Relaxed structures from a DFT study of these cases:
- an N vacancy with added F near the interface of h-BN on monolayer MoS2
- an N vacancy near the interface of h-BN on monolayer MoS2

They can include metastable forms and reference structures, such as a clean host or a free molecule. Learned potentials proposed many of the starting structures, and made any amorphous part.

A periodic cell (B126FMo26N125S52, charge +2), relaxed in r2SCAN+rVV10:
330
Lattice="11.4384 0 0 0 19.8119 0 0 0 16.3476" pbc="T T T"
S 0.141 0.397 1.542
S 8.499 1.158 1.533
S 5.418 1.921 1.531
S 2.34 2.685 1.531
S 10.701 3.445 1.529
S 7.62 4.206 1.525
S 4.539 4.971 1.524
S 1.461 5.735 1.524
S 9.823 6.495 1.523
S 6.741 7.259 1.522
S 3.659 8.023 1.522
S 0.583 8.785 1.523
S 8.944 9.547 1.524
S 5.861 10.309 1.524
S 2.78 11.071 1.527
S 11.141 11.833 1.53
S 8.06 12.595 1.53
S 4.979 13.354 1.532
S 1.899 14.118 1.541
S 10.258 14.882 1.542
S 7.176 15.64 1.537
S 4.094 16.4 1.544
S 9.378 17.924 1.544
S 6.296 18.686 1.537
S 3.216 19.448 1.543
S 1.018 17.163 1.556
Mo 6.738 0.655 3.089
Mo 3.66 1.419 3.091
Mo 0.581 2.181 3.09
Mo 8.939 2.94 3.084
Mo 5.86 3.703 3.082
Mo 2.781 4.467 3.082
Mo 11.141 5.227 3.08
Mo 8.061 5.988 3.079
Mo 4.98 6.752 3.079
Mo 1.901 7.514 3.079
Mo 10.262 8.275 3.079
Mo 7.182 9.037 3.079
Mo 4.101 9.798 3.08
Mo 1.022 10.559 3.083
Mo 9.381 11.321 3.083
Mo 6.3 12.082 3.084
Mo 3.22 12.842 3.09
Mo 0.139 13.605 3.094
Mo 8.496 14.368 3.092
Mo 5.418 15.129 3.094
Mo 2.339 15.891 3.107
Mo 10.695 16.655 3.108
Mo 7.615 17.417 3.095
Mo 4.539 18.18 3.098
Mo 1.459 18.944 3.107
Mo 9.816 19.706 3.096
S 8.495 1.169 4.644
S 5.421 1.93 4.641
S 2.341 2.695 4.641
S 10.698 3.454 4.639
S 7.62 4.212 4.637
S 4.54 4.976 4.636
S 1.461 5.738 4.636
S 9.822 6.497 4.635
S 6.741 7.259 4.634
S 3.66 8.021 4.635
S 0.582 8.78 4.636
S 8.943 9.542 4.636
S 5.861 10.303 4.636
S 2.781 11.061 4.639
S 11.139 11.821 4.641
S 8.059 12.585 4.641
S 4.982 13.345 4.643
S 7.176 15.635 4.647
S 6.299 18.692 4.647
S 0.136 0.412 4.652
S 1.9 14.102 4.651
S 10.252 14.868 4.652
S 4.106 16.398 4.653
S 1.018 17.163 4.674
S 9.369 17.93 4.653
S 3.226 19.458 4.652
N 6.758 0.655 7.934
N 1.042 3.962 7.949
N 1.043 10.556 7.934
B 1.317 11.955 7.949
B 5.405 13.369 7.949
N 6.759 13.854 7.94
B 7.027 15.259 7.945
B 7.838 19.527 7.949
B 5.401 0.193 7.951
N 9.207 0.183 7.969
B 2.963 0.699 7.987
N 4.314 1.133 7.958
B 0.492 1.175 7.988
N 1.858 1.605 7.974
B 9.478 1.614 7.962
B 7.032 2.08 7.954
N 10.841 2.08 7.964
N 8.394 2.545 7.962
B 4.588 2.56 7.961
B 2.135 3.035 7.955
N 5.947 3.018 7.973
N 3.496 3.49 7.964
B 11.117 3.505 7.959
B 8.667 3.967 7.994
B 6.22 4.437 8.018
N 10.028 4.435 7.983
B 3.77 4.91 7.991
N 7.581 4.903 8.037
B 1.317 5.382 7.961
N 5.131 5.373 8.035
N 2.679 5.845 7.98
B 10.302 5.852 7.997
N 0.226 6.318 7.971
N 9.213 6.789 8.04
B 2.953 7.259 7.991
B 0.499 7.731 7.967
N 4.313 7.727 8.033
N 1.861 8.2 7.961
B 9.485 8.201 8.021
N 10.847 8.673 7.976
B 4.587 9.136 8.015
N 8.395 9.143 8.038
B 2.135 9.608 7.952
N 5.945 9.611 8.035
N 3.496 10.08 7.969
B 11.118 10.08 7.955
B 8.665 10.549 7.993
B 6.217 11.017 7.991
N 10.028 11.027 7.961
B 3.773 11.483 7.958
N 7.576 11.495 7.979
N 5.128 11.966 7.962
N 2.678 12.434 7.954
B 10.294 12.428 7.96
N 0.224 12.912 7.968
B 7.842 12.899 7.952
N 9.207 13.379 7.959
B 2.971 13.818 7.984
B 0.489 14.294 8.02
N 4.311 14.326 7.971
N 1.853 14.784 8.039
B 9.45 14.774 7.983
N 10.843 15.257 8.038
B 4.611 15.722 7.985
N 8.391 15.742 7.967
N 5.945 16.216 7.957
N 3.502 16.696 8.043
B 8.626 17.154 7.981
B 6.211 17.631 7.955
N 10.016 17.644 8.036
B 3.788 18.116 8.024
N 7.568 18.106 7.952
N 5.122 18.579 7.97
N 2.688 19.056 8.042
B 10.273 19.071 8.021
N 0.206 19.534 8.041
B 7.853 6.319 8.059
B 5.404 6.787 8.056
N 6.763 7.257 8.082
B 7.035 8.668 8.058
B 2.284 16.078 8.075
B 10.922 16.619 8.072
F 1.035 17.155 8.127
B 1.35 18.796 8.076
N 2.95 0.654 11.238
N 0.498 1.126 11.238
N 2.95 13.862 11.237
N 0.498 14.333 11.224
B 1.861 14.799 11.233
N 9.486 14.805 11.236
N 7.035 15.278 11.247
B 10.846 15.272 11.233
N 4.584 15.749 11.234
B 8.396 15.748 11.25
N 2.133 16.221 11.188
B 3.499 16.693 11.233
N 11.12 16.692 11.187
B 1.044 17.164 11.216
N 8.669 17.165 11.234
N 6.219 17.636 11.245
B 10.027 17.638 11.233
N 3.768 18.108 11.223
N 1.316 18.579 11.188
B 2.681 19.055 11.234
N 10.303 19.051 11.224
B 0.224 19.528 11.234
N 7.852 19.523 11.25
N 5.401 0.183 11.25
B 9.211 0.187 11.254
B 6.763 0.658 11.262
B 4.313 1.13 11.258
B 1.86 1.602 11.253
N 9.485 1.598 11.253
N 7.034 2.069 11.261
B 10.846 2.073 11.259
N 4.583 2.541 11.259
B 8.395 2.545 11.266
N 2.132 3.012 11.255
B 5.945 3.016 11.267
B 3.494 3.487 11.264
N 11.119 3.484 11.259
B 1.042 3.958 11.264
N 8.668 3.956 11.264
N 6.216 4.427 11.265
B 10.029 4.429 11.267
N 3.765 4.898 11.263
B 7.578 4.901 11.269
N 1.314 5.37 11.263
B 5.127 5.372 11.268
B 2.676 5.843 11.267
N 10.301 5.842 11.265
B 0.224 6.314 11.268
N 7.85 6.314 11.266
N 5.399 6.785 11.266
B 9.212 6.786 11.269
N 2.948 7.257 11.265
B 6.761 7.257 11.269
N 0.497 7.729 11.265
B 4.309 7.728 11.268
B 1.858 8.199 11.268
N 9.484 8.201 11.265
N 7.033 8.673 11.265
B 10.846 8.67 11.268
N 4.582 9.144 11.265
B 8.395 9.142 11.268
N 2.131 9.616 11.263
B 5.944 9.614 11.268
B 3.493 10.085 11.266
N 11.119 10.087 11.262
B 1.042 10.555 11.265
N 8.668 10.56 11.263
N 6.217 11.032 11.262
B 10.029 11.027 11.265
N 3.766 11.503 11.258
B 7.578 11.5 11.265
N 1.315 11.974 11.252
B 5.128 11.972 11.263
B 2.677 12.442 11.257
N 10.302 12.446 11.252
B 0.225 12.912 11.254
N 7.852 12.919 11.255
N 5.401 13.391 11.252
B 9.212 13.386 11.257
B 6.763 13.86 11.259
B 4.313 14.331 11.251
B 5.948 16.221 11.253
B 7.579 18.11 11.254
B 5.132 18.582 11.252
N 6.762 7.257 14.446
N 1.042 17.163 14.418
N 9.214 0.18 14.542
B 2.948 0.653 14.52
B 0.498 1.125 14.519
N 1.859 1.595 14.528
N 10.847 2.067 14.546
B 8.668 3.957 14.533
B 6.218 4.428 14.511
N 10.03 4.428 14.539
B 3.768 4.9 14.531
N 7.58 4.899 14.492
N 5.129 5.37 14.491
N 2.678 5.842 14.542
B 10.302 5.843 14.529
B 7.852 6.315 14.471
B 5.402 6.786 14.473
N 9.213 6.786 14.488
B 2.951 7.257 14.535
N 4.312 7.728 14.494
B 9.485 8.2 14.508
B 7.034 8.671 14.471
B 4.584 9.142 14.512
N 8.395 9.144 14.49
N 5.945 9.615 14.49
B 8.668 10.557 14.53
B 6.217 11.028 14.528
N 7.579 11.502 14.537
N 5.128 11.973 14.55
N 0.226 12.919 14.541
N 9.213 13.389 14.544
B 2.949 13.861 14.521
B 0.498 14.332 14.496
N 4.31 14.333 14.526
N 1.86 14.805 14.471
B 9.486 14.804 14.519
B 7.034 15.275 14.55
N 10.848 15.276 14.471
B 4.582 15.748 14.515
N 8.397 15.747 14.528
B 2.132 16.219 14.451
N 5.944 16.219 14.539
N 3.493 16.691 14.466
B 11.119 16.69 14.454
B 8.669 17.162 14.522
B 6.216 17.634 14.548
N 10.03 17.634 14.474
B 3.765 18.106 14.492
B 1.315 18.578 14.452
N 5.126 18.578 14.536
N 2.676 19.049 14.469
B 10.302 19.049 14.497
N 0.225 19.52 14.47
B 5.399 0.181 14.562
N 6.762 0.653 14.582
N 4.31 1.124 14.552
B 9.486 1.597 14.555
B 7.035 2.07 14.569
B 4.584 2.541 14.556
N 8.396 2.54 14.561
B 2.132 3.012 14.554
N 5.946 3.013 14.551
N 3.495 3.483 14.55
B 11.119 3.485 14.556
N 1.043 3.955 14.563
B 1.316 5.371 14.559
N 0.226 6.314 14.553
B 0.498 7.729 14.559
N 1.861 8.2 14.564
N 10.846 8.672 14.55
B 2.133 9.615 14.572
N 3.495 10.086 14.553
B 11.119 10.086 14.569
N 1.043 10.559 14.587
N 10.03 11.031 14.559
B 3.767 11.501 14.557
B 1.315 11.974 14.566
N 2.677 12.447 14.555
B 10.303 12.445 14.553
B 7.851 12.916 14.554
B 5.4 13.388 14.552
N 6.762 13.861 14.558
N 7.579 18.105 14.551
B 7.852 19.521 14.564

A periodic cell (B126FMo26N125S52), relaxed in r2SCAN+rVV10:
330
Lattice="11.4384 0 0 0 19.8119 0 0 0 16.3476" pbc="T T T"
S 6.438 1.201 1.548
S 3.364 1.98 1.512
S 0.268 2.746 1.508
S 8.638 3.492 1.53
S 5.559 4.263 1.522
S 2.473 5.025 1.518
S 10.825 5.79 1.519
S 7.748 6.549 1.527
S 4.671 7.309 1.527
S 1.586 8.073 1.528
S 9.941 8.837 1.533
S 6.864 9.598 1.535
S 3.785 10.359 1.539
S 0.703 11.125 1.546
S 9.06 11.886 1.548
S 5.981 12.645 1.55
S 9.538 0.425 1.584
S 2.901 13.412 1.56
S 11.263 14.176 1.57
S 8.182 14.93 1.562
S 5.091 15.691 1.568
S 2.017 16.473 1.607
S 10.399 17.229 1.607
S 7.304 17.97 1.57
S 4.195 18.729 1.589
S 1.14 19.46 1.618
Mo 1.596 1.49 3.021
Mo 4.662 0.723 3.1
Mo 9.967 2.241 3.093
Mo 6.874 2.998 3.086
Mo 3.796 3.759 3.072
Mo 0.709 4.521 3.07
Mo 9.07 5.279 3.079
Mo 5.99 6.039 3.081
Mo 2.909 6.801 3.078
Mo 11.264 7.56 3.083
Mo 8.184 8.324 3.087
Mo 5.106 9.083 3.089
Mo 2.024 9.844 3.093
Mo 10.38 10.607 3.098
Mo 7.301 11.368 3.099
Mo 4.222 12.128 3.104
Mo 1.143 12.89 3.115
Mo 9.498 13.652 3.116
Mo 6.419 14.413 3.114
Mo 3.34 15.171 3.13
Mo 8.62 16.694 3.129
Mo 5.541 17.462 3.126
Mo 7.753 19.753 3.118
Mo 0.261 15.931 3.151
Mo 2.446 18.221 3.211
Mo 10.843 18.978 3.211
S 3.325 1.988 4.634
S 0.296 2.734 4.631
S 8.637 3.51 4.639
S 5.549 4.264 4.64
S 2.47 5.021 4.625
S 10.829 5.779 4.636
S 7.748 6.542 4.638
S 4.667 7.3 4.638
S 1.587 8.059 4.64
S 9.941 8.822 4.645
S 6.862 9.584 4.647
S 9.489 0.492 4.681
S 6.425 1.233 4.651
S 3.786 10.342 4.651
S 0.703 11.102 4.657
S 9.056 11.866 4.659
S 5.982 12.629 4.66
S 2.905 13.383 4.673
S 11.255 14.138 4.683
S 8.174 14.909 4.676
S 5.105 15.678 4.676
S 2.014 16.416 4.723
S 10.374 17.177 4.719
S 7.303 17.976 4.676
S 4.259 18.759 4.683
S 1.112 19.344 4.923
B 1.08 19.188 6.807
N 2.393 19.317 7.462
N 11.351 19.787 7.469
B 0.189 1.379 7.743
B 2.662 0.905 7.754
N 1.559 1.836 7.785
B 3.435 18.373 7.753
B 10.03 19.301 7.771
N 10.542 2.299 7.931
B 1.83 3.248 7.902
N 0.739 4.185 7.946
B 4.267 15.975 7.943
N 3.15 16.936 7.886
N 9.749 17.866 7.928
B 5.097 0.411 8.002
N 8.929 0.398 7.976
N 4.011 1.353 7.968
B 9.184 1.824 7.968
B 6.732 2.292 8.037
B 4.282 2.771 7.987
N 8.093 2.76 8.017
N 5.643 3.234 8.021
N 3.192 3.712 7.956
B 10.816 3.716 7.957
B 8.364 4.179 7.992
B 5.913 4.651 7.99
N 9.724 4.653 7.986
B 3.462 5.127 7.979
N 7.274 5.121 7.984
B 1.01 5.599 7.991
N 4.824 5.594 7.984
N 2.371 6.069 8.002
B 9.996 6.068 7.998
B 7.545 6.537 7.977
N 11.358 6.54 8.023
B 5.093 7.008 7.988
N 8.906 7.01 7.995
B 2.642 7.481 8.036
N 6.454 7.48 7.975
N 4.003 7.952 8.023
B 9.176 8.422 8.015
B 6.724 8.893 7.981
B 4.273 9.362 8.024
N 8.085 9.366 7.994
N 5.633 9.838 7.991
B 8.353 10.776 7.995
B 5.902 11.249 7.978
N 9.716 11.248 8.034
B 3.457 11.713 8.029
N 7.262 11.723 7.967
N 4.812 12.199 7.987
N 2.363 12.657 8.037
B 9.98 12.654 8.017
B 7.527 13.133 7.963
N 11.347 13.128 8.044
B 5.086 13.61 7.968
N 8.891 13.603 7.978
B 2.648 14.052 7.989
N 6.444 14.089 7.959
B 0.175 14.52 8.015
N 3.991 14.562 7.968
N 1.541 15.001 7.994
B 9.141 15.006 7.979
B 6.711 15.503 7.98
N 10.523 15.473 7.996
N 8.081 15.976 7.993
B 1.891 16.345 7.968
N 5.621 16.451 7.984
B 10.697 16.851 7.991
B 8.351 17.392 7.993
B 5.895 17.869 8.015
N 7.27 18.331 8.047
N 4.799 18.807 7.973
B 7.558 19.748 8.044
N 6.464 0.872 8.068
B 0.19 7.952 8.058
N 1.551 8.423 8.079
N 10.538 8.894 8.063
B 1.823 9.832 8.084
N 3.183 10.306 8.062
B 10.807 10.303 8.068
N 0.731 10.777 8.095
B 1.003 12.18 8.061
F 0.702 17.245 8.163
N 5.088 0.403 11.23
B 8.901 0.405 11.233
N 2.637 0.874 11.206
B 6.45 0.876 11.243
N 0.186 1.345 11.207
B 3.999 1.347 11.227
B 1.548 1.819 11.214
N 9.174 1.817 11.235
N 6.722 2.289 11.25
B 10.535 2.29 11.228
N 4.271 2.761 11.24
N 1.82 3.232 11.229
B 3.182 3.705 11.243
N 10.807 3.704 11.241
B 0.731 4.176 11.243
N 4.272 15.97 11.246
N 1.821 16.441 11.219
B 3.185 16.915 11.234
N 10.809 16.913 11.219
B 0.732 17.388 11.229
N 8.358 17.384 11.241
N 5.906 17.856 11.238
B 9.717 17.859 11.234
N 3.454 18.328 11.215
B 7.267 18.33 11.244
N 1.004 18.799 11.203
B 4.817 18.802 11.231
B 2.366 19.273 11.21
N 9.991 19.271 11.217
N 7.54 19.743 11.237
B 11.353 19.745 11.211
B 8.084 2.762 11.251
B 5.633 3.233 11.254
N 8.356 4.176 11.259
N 5.905 4.647 11.263
B 9.718 4.648 11.257
N 3.454 5.119 11.257
B 7.267 5.119 11.267
N 1.003 5.59 11.257
B 4.816 5.591 11.266
B 2.365 6.062 11.263
N 9.99 6.062 11.266
N 7.539 6.534 11.272
B 11.352 6.534 11.267
N 5.088 7.006 11.271
B 8.901 7.005 11.274
N 2.637 7.478 11.271
B 6.449 7.477 11.276
N 0.186 7.949 11.273
B 3.999 7.949 11.275
B 1.548 8.42 11.277
N 9.173 8.421 11.277
N 6.722 8.893 11.278
B 10.535 8.892 11.28
N 4.271 9.365 11.279
B 8.084 9.363 11.282
N 1.82 9.837 11.28
B 5.633 9.835 11.282
B 3.182 10.307 11.283
N 10.807 10.308 11.283
B 0.731 10.778 11.286
N 8.356 10.78 11.284
B 9.718 11.25 11.287
N 5.905 11.252 11.282
N 3.455 11.724 11.282
B 7.267 11.722 11.286
N 1.004 12.196 11.283
B 4.816 12.194 11.284
B 2.366 12.665 11.284
N 9.991 12.667 11.283
N 7.54 13.139 11.28
B 11.352 13.136 11.284
N 5.089 13.611 11.275
B 8.901 13.609 11.282
N 2.638 14.083 11.267
B 6.451 14.082 11.277
N 0.187 14.554 11.262
B 4.001 14.554 11.268
B 1.549 15.024 11.261
N 9.175 15.026 11.265
N 6.723 15.498 11.262
B 10.535 15.496 11.26
B 8.084 15.97 11.262
B 5.635 16.442 11.254
N 6.448 0.871 14.449
B 5.086 0.4 14.473
N 8.898 0.4 14.478
B 2.636 0.872 14.533
B 0.183 1.343 14.55
N 3.997 1.342 14.497
B 9.17 1.815 14.509
B 6.72 2.285 14.489
N 10.532 2.286 14.539
B 4.269 2.757 14.523
N 8.081 2.757 14.503
N 5.631 3.229 14.513
N 3.18 3.701 14.548
B 8.354 4.172 14.542
B 5.903 4.644 14.547
N 9.716 4.645 14.55
B 3.452 5.117 14.545
B 1.001 5.589 14.532
N 2.363 6.062 14.521
B 9.989 6.06 14.539
N 11.351 6.533 14.509
N 8.9 7.004 14.544
B 2.635 7.476 14.498
B 0.185 7.947 14.483
N 3.996 7.948 14.515
N 1.546 8.419 14.461
B 9.173 8.418 14.532
N 10.534 8.89 14.486
B 4.268 9.362 14.525
B 1.817 9.833 14.472
N 3.179 10.306 14.494
B 10.806 10.304 14.496
N 0.728 10.777 14.472
N 9.716 11.248 14.536
B 3.451 11.72 14.534
B 1 12.191 14.516
N 2.361 12.663 14.531
N 11.35 13.135 14.544
N 8.082 15.967 14.542
N 5.631 16.439 14.525
N 3.18 16.91 14.547
B 8.354 17.383 14.509
B 5.904 17.854 14.488
N 9.715 17.854 14.516
B 3.453 18.326 14.524
N 7.265 18.325 14.462
N 4.814 18.796 14.477
N 2.363 19.268 14.535
B 9.987 19.27 14.515
B 7.537 19.74 14.461
N 11.349 19.74 14.538
N 1.546 1.814 14.555
B 1.818 3.23 14.559
B 10.805 3.702 14.554
N 0.729 4.174 14.557
N 7.265 5.116 14.555
N 4.814 5.589 14.551
B 7.538 6.531 14.564
B 5.085 7.004 14.55
N 6.448 7.476 14.566
B 6.72 8.89 14.567
N 8.083 9.362 14.557
N 5.63 9.834 14.561
B 8.355 10.776 14.567
B 5.902 11.248 14.582
N 7.265 11.72 14.596
N 4.812 12.192 14.574
B 9.988 12.663 14.559
B 7.537 13.136 14.598
B 5.085 13.607 14.586
N 8.899 13.607 14.585
B 2.634 14.078 14.565
N 6.448 14.08 14.593
B 0.183 14.55 14.569
N 3.996 14.551 14.572
N 1.545 15.022 14.571
B 9.171 15.023 14.572
B 6.72 15.496 14.558
N 10.532 15.495 14.568
B 4.27 15.967 14.555
B 1.818 16.439 14.569
B 10.805 16.911 14.556
N 0.728 17.381 14.556
B 1.001 18.797 14.552

A periodic cell (B126FMo26N125S52, charge +2), relaxed in r2SCAN+rVV10:
330
Lattice="11.4384 0 0 0 19.8119 0 0 0 16.3476" pbc="T T T"
S 10.891 0.529 1.533
S 7.809 1.291 1.524
S 4.729 2.053 1.521
S 1.651 2.817 1.522
S 10.012 3.578 1.519
S 6.931 4.338 1.516
S 3.85 5.103 1.515
S 0.772 5.867 1.515
S 9.134 6.628 1.514
S 6.053 7.391 1.514
S 2.97 8.155 1.514
S 11.332 8.917 1.515
S 8.255 9.679 1.515
S 5.172 10.441 1.516
S 2.091 11.203 1.519
S 10.452 11.965 1.522
S 7.372 12.727 1.522
S 4.289 13.486 1.524
S 1.21 14.25 1.533
S 9.569 15.013 1.534
S 6.487 15.771 1.529
S 3.405 16.531 1.535
S 0.328 17.294 1.547
S 8.688 18.055 1.535
S 5.606 18.817 1.528
S 2.527 19.579 1.534
Mo 9.126 0.026 3.087
Mo 6.048 0.787 3.08
Mo 2.971 1.55 3.081
Mo 11.33 2.313 3.08
Mo 8.25 3.073 3.075
Mo 5.171 3.834 3.073
Mo 2.092 4.599 3.073
Mo 10.451 5.359 3.071
Mo 7.372 6.12 3.07
Mo 4.292 6.883 3.07
Mo 1.212 7.646 3.07
Mo 9.573 8.407 3.071
Mo 6.494 9.169 3.071
Mo 3.412 9.93 3.072
Mo 0.333 10.691 3.075
Mo 8.692 11.453 3.075
Mo 5.612 12.214 3.076
Mo 2.531 12.974 3.082
Mo 10.888 13.736 3.086
Mo 7.807 14.5 3.084
Mo 4.729 15.261 3.085
Mo 1.649 16.023 3.099
Mo 10.005 16.787 3.099
Mo 6.926 17.549 3.086
Mo 3.85 18.311 3.088
Mo 0.77 19.075 3.098
S 10.885 0.544 4.642
S 7.806 1.301 4.635
S 4.732 2.062 4.632
S 1.652 2.827 4.632
S 10.009 3.587 4.63
S 6.931 4.344 4.628
S 3.851 5.107 4.627
S 0.771 5.87 4.626
S 9.133 6.629 4.626
S 6.052 7.39 4.626
S 2.971 8.152 4.627
S 11.331 8.912 4.628
S 8.254 9.674 4.628
S 5.173 10.435 4.628
S 2.092 11.193 4.631
S 10.45 11.953 4.634
S 7.37 12.717 4.633
S 4.293 13.478 4.635
S 1.211 14.235 4.643
S 9.563 15 4.644
S 6.487 15.768 4.638
S 3.416 16.53 4.645
S 8.679 18.062 4.644
S 5.609 18.825 4.638
S 2.536 19.59 4.643
S 0.329 17.296 4.666
B 4.663 0.387 7.939
N 6.02 0.849 7.924
N 3.575 1.327 7.945
B 6.294 2.273 7.941
N 7.656 2.738 7.949
B 3.85 2.754 7.949
B 1.396 3.229 7.946
B 10.379 3.699 7.947
N 0.304 4.156 7.939
B 1.397 9.802 7.95
B 10.38 10.274 7.945
N 0.305 10.749 7.927
B 0.579 12.149 7.939
N 1.94 12.627 7.943
B 7.104 13.093 7.946
B 4.667 13.562 7.94
N 6.021 14.047 7.932
B 6.289 15.453 7.936
N 5.207 16.409 7.944
B 5.473 17.824 7.945
N 6.83 18.3 7.948
B 7.1 19.721 7.944
N 8.469 0.377 7.967
B 2.225 0.893 7.978
B 11.192 1.369 7.983
N 1.119 1.799 7.967
B 8.739 1.807 7.955
N 10.102 2.273 7.956
N 5.209 3.212 7.959
N 2.757 3.684 7.955
B 7.929 4.161 7.978
B 5.482 4.631 8.004
N 9.29 4.628 7.966
B 3.032 5.104 7.984
N 6.842 5.097 8.02
B 0.579 5.575 7.951
N 4.392 5.567 8.025
N 1.941 6.039 7.974
B 9.564 6.046 7.981
B 7.114 6.513 8.044
N 10.926 6.512 7.958
B 4.665 6.981 8.05
N 8.475 6.983 8.023
B 2.214 7.453 7.988
N 3.575 7.92 8.032
B 11.199 7.925 7.958
N 1.123 8.394 7.958
B 8.747 8.395 8.008
N 10.108 8.867 7.965
B 3.848 9.33 8.016
N 7.657 9.336 8.028
N 5.207 9.804 8.035
N 2.758 10.274 7.97
B 7.927 10.743 7.985
B 5.479 11.21 7.989
N 9.29 11.221 7.951
B 3.035 11.676 7.954
N 6.838 11.689 7.974
N 4.39 12.16 7.958
B 9.556 12.622 7.95
N 10.924 13.106 7.955
N 8.469 13.572 7.952
B 2.232 14.012 7.968
N 3.573 14.519 7.955
B 11.189 14.488 8.007
N 1.114 14.978 8.021
B 8.711 14.968 7.976
N 10.105 15.451 8.03
B 3.873 15.916 7.968
N 7.652 15.936 7.962
N 2.764 16.89 8.024
B 7.888 17.348 7.978
N 9.277 17.837 8.036
B 3.049 18.31 8.009
N 4.384 18.773 7.956
N 1.95 19.25 8.031
B 9.535 19.265 8.021
N 10.906 19.728 8.04
N 6.025 7.451 8.073
B 6.297 8.862 8.052
B 1.545 16.271 8.057
B 10.184 16.813 8.068
F 0.296 17.349 8.118
B 0.612 18.99 8.07
N 4.66 0.378 11.241
B 8.471 0.383 11.245
N 2.209 0.85 11.228
B 3.572 1.326 11.249
N 11.196 1.321 11.229
B 1.12 1.798 11.243
N 8.745 1.793 11.244
B 10.105 2.269 11.249
N 3.842 2.736 11.25
N 1.391 3.208 11.246
N 10.378 3.679 11.25
N 0.574 12.17 11.245
B 1.937 12.637 11.249
N 9.562 12.642 11.244
N 7.111 13.114 11.248
B 10.923 13.108 11.245
N 4.66 13.586 11.244
B 8.472 13.582 11.249
N 2.209 14.058 11.228
B 3.573 14.526 11.242
N 11.197 14.529 11.216
B 1.121 14.995 11.224
N 8.746 15.001 11.228
N 6.295 15.473 11.239
B 10.105 15.468 11.225
N 3.844 15.945 11.225
B 7.655 15.944 11.242
N 1.393 16.416 11.178
B 5.207 16.416 11.244
B 2.759 16.888 11.223
N 10.38 16.888 11.178
B 0.303 17.36 11.207
N 7.929 17.36 11.226
N 5.478 17.832 11.236
B 9.287 17.834 11.224
N 3.027 18.304 11.214
B 6.839 18.306 11.245
N 0.576 18.775 11.179
B 4.391 18.778 11.243
N 9.562 19.247 11.215
B 1.941 19.251 11.224
N 7.111 19.719 11.24
B 10.922 19.724 11.225
B 6.022 0.854 11.253
N 6.294 2.265 11.252
B 7.655 2.74 11.257
B 5.204 3.211 11.258
B 2.753 3.683 11.255
B 0.301 4.154 11.255
N 7.927 4.151 11.255
N 5.476 4.623 11.256
B 9.288 4.625 11.258
N 3.024 5.094 11.254
B 6.837 5.096 11.26
N 0.573 5.566 11.254
B 4.386 5.568 11.26
B 1.935 6.039 11.258
N 9.561 6.038 11.256
N 7.11 6.51 11.258
B 10.922 6.51 11.259
N 4.658 6.981 11.257
B 8.471 6.981 11.261
N 2.207 7.453 11.256
B 6.02 7.453 11.261
B 3.569 7.924 11.26
N 11.195 7.924 11.256
B 1.118 8.395 11.259
N 8.744 8.396 11.257
N 6.293 8.868 11.257
B 10.105 8.866 11.26
N 3.841 9.34 11.256
B 7.654 9.338 11.26
N 1.391 9.811 11.255
B 5.203 9.81 11.26
B 2.752 10.28 11.258
N 10.378 10.283 11.254
B 0.301 10.751 11.257
N 7.927 10.755 11.255
N 5.476 11.227 11.254
B 9.288 11.223 11.257
N 3.025 11.699 11.25
B 6.838 11.696 11.257
B 4.388 12.167 11.255
B 6.022 14.055 11.251
N 6.02 7.454 14.439
B 1.39 16.416 14.449
B 10.377 16.888 14.443
N 0.3 17.36 14.41
B 0.573 18.775 14.441
N 8.472 0.377 14.524
B 2.206 0.85 14.511
N 3.568 1.321 14.546
B 11.194 1.322 14.504
N 1.117 1.792 14.516
B 8.743 1.794 14.541
N 10.105 2.264 14.532
B 3.842 2.738 14.55
B 1.39 3.209 14.544
N 5.204 3.21 14.547
N 2.752 3.68 14.542
B 10.377 3.681 14.547
B 7.926 4.154 14.529
B 5.476 4.626 14.507
N 9.288 4.625 14.536
B 3.026 5.097 14.52
N 6.838 5.097 14.491
B 0.574 5.568 14.55
N 4.387 5.568 14.483
N 1.936 6.039 14.529
B 9.56 6.041 14.527
B 7.109 6.512 14.469
N 10.922 6.511 14.547
B 4.66 6.983 14.462
N 8.471 6.983 14.488
B 2.209 7.454 14.52
N 3.57 7.925 14.477
B 8.743 8.398 14.505
B 6.292 8.868 14.461
N 10.104 8.869 14.546
B 3.842 9.34 14.494
N 7.653 9.341 14.484
N 5.203 9.812 14.475
N 2.753 10.283 14.536
B 7.926 10.754 14.523
B 5.475 11.226 14.515
B 3.025 11.698 14.545
N 6.837 11.699 14.527
N 4.386 12.17 14.537
N 1.935 12.643 14.549
B 9.56 12.642 14.548
B 7.109 13.113 14.545
N 10.923 13.116 14.539
B 4.658 13.585 14.545
N 8.472 13.587 14.537
B 2.207 14.058 14.519
N 6.02 14.058 14.55
N 3.568 14.53 14.524
B 11.195 14.529 14.492
N 1.118 15.002 14.471
B 8.744 15.001 14.51
B 6.292 15.472 14.541
N 10.106 15.473 14.463
B 3.84 15.945 14.513
N 7.655 15.945 14.516
N 5.202 16.416 14.534
N 2.751 16.889 14.465
B 7.927 17.359 14.507
B 5.475 17.831 14.54
N 9.288 17.831 14.457
B 3.023 18.303 14.488
N 6.837 18.302 14.537
N 4.384 18.775 14.531
N 1.934 19.246 14.462
B 9.56 19.246 14.479
B 7.11 19.718 14.55
N 10.922 19.718 14.454
B 4.657 0.379 14.555
N 6.02 0.849 14.573
B 6.293 2.267 14.563
N 7.655 2.737 14.553
N 0.301 4.152 14.554
B 11.195 7.926 14.552
N 1.119 8.397 14.551
B 1.391 9.812 14.559
B 10.377 10.284 14.564
N 0.301 10.756 14.579
N 9.288 11.228 14.554
B 0.573 12.171 14.561
